formula  theory  remark  result
the reaction CHOH* → HCO* + H* on Al/Cu-terminated θ-CuAl2(101)  rev-vdW-DF2  -  oxygen-hydrogen distance in the activated complex (bond being broken) 1.39 angstrom; absolute value of the transition-state imaginary frequency, frozen slab 1239 cm-1; net QTAIM charge on the adsorbate in the transition state -1.99 e; zero-point vibrational energy correction to the forward reaction barrier -0.20 eV
reaction H2O* + O* → 2 OH* on Al-terminated D023-ZrAl3(110)  rev-vdW-DF2  the barrier may be too low, as DFT didn't follow the whole path  oxygen-hydrogen distance in the activated complex (bond being broken) 1.29 angstrom; d$_{TS}$(H-O), forming bond 1.20 angstrom; absolute value of the transition-state imaginary frequency, frozen slab 825 cm-1; net QTAIM charge on the adsorbate in the transition state -1.78 e; zero-point vibrational energy correction to the forward reaction barrier -0.11 eV